Within r²SCAN, Y4Ir7Ga6 (Im-3m) is found to have a closest Ir–Ga contact distance of 2.60 Å and a closest Y–Ir contact distance of 2.96 Å.